{"formula": "H-covered Si(001)-2×1 with rebonded SB steps", "case": "reaction H* + H* → H2(g) (recombinative desorption) at the two atoms of the upper terrace's last dimer (Si-H and Si-H), 4.73 nm² cell", "xc": "r2SCAN+rVV10", "remark": "this method missed its lab check on barriers; a bare dimer is flat rather than buckled in some state", "forward reaction barrier, Ea,fwd [eV]": 2.61, "Eb,rev referenced to the adsorbed products [eV]": 0.53}
{"formula": "amorphous SiO2 with 4.1 OH per nm²", "case": "reaction OH* + Si(OH)(OtBu)3 → C12H27O4Si* + H2O (Si(OH)(OtBu)3 = tris(tert-butoxy)(hydroxy)silane), 1.45 nm² cell", "xc": "optB88-vdW//r2SCAN+rVV10", "remark": "r2SCAN+rVV10 missed its lab check on barriers; one patch of a glass that a learned potential made; the slab has a lower form", "ΔE‡ (from the adsorbed state) [eV]": 1.53, "ETS − E(separated reactants) [eV]": -0.34}
{"formula": "bare Mo(110) slab", "case": "reaction Zr(NMe2)4 → C8H23N4Zr* + H* (by C-H scission; Zr(NMe2)4 = tetrakis(dimethylamido)zirconium), lateral cell area: 1.12 nm²", "xc": "RPBE//r2SCAN+rVV10", "remark": "r2SCAN+rVV10 missed its lab check on barriers; crowded by its periodic images", "ΔE‡ (from the adsorbed state) [eV]": 0.48, "ETS − E(separated reactants) [eV]": 0.28}
{"formula": "β-Si₃N₄(0001) with 6.0 × 10¹⁴ NH₂/cm² and 6.0 × 10¹⁴ NH/cm²", "case": "etch step (*N)2(*NH)SiF + NH3(g) → (*N)2SiF(NH2)···*NH2 (NH3 adding across the Si-N back bond (to *NH)), periodic slab with a lateral area of 1.50 nm²", "xc": "r2SCAN+rVV10", "remark": "this method missed its lab check on barriers; a higher saddle may lie on the way", "intrinsic activation barrier (referenced to the adsorbed reactants) [eV]": 2.25, "relative TS energy (separated reactants = 0) [eV]": 1.91, "activation energy of the reverse reaction [eV]": 0.63}
{"formula": "Cl-covered Si(001)-2×1, strained by +3.0% in its plane", "case": "reaction Ge (second layer) + Si (top layer) → Ge (top layer) + Si (second layer) (direct exchange between the top two layers; the two bonded atoms swap places directly, with no adatom or vacancy to help), 2.51 nm² cell", "xc": "RPBE//r2SCAN+rVV10", "remark": "not checked against measurements", "forward reaction barrier, Ea,fwd [eV]": 3.26, "reverse reaction barrier [eV]": 2.97}